Simulation summary

Formula & Space group & Case & Functional & Remark & Energy of cleavage [J/m2] \\
\hline
Ag2CdP2S6 & C2/c & sheet, 1 layer & rVV10 & - & 0.37 \\
HfS$_2$Br$_2$ & C2/m, #12 & two-dimensional (2D) nanosheet, 2-layer slab & r²SCAN+D3(BJ) & - & 0.24 \\
KOsOBr$_4$ & C2/m, #12 & two-dimensional (2D) nanosheet, 2-layer slab & r²SCAN+D3(BJ) & doubtful & 0.27 \\
AsSBr & P2$_1$/m, #11 & two-dimensional (2D) nanosheet, layer number N = 1 & r²SCAN+D3(BJ)-ATM & - & 0.19 \\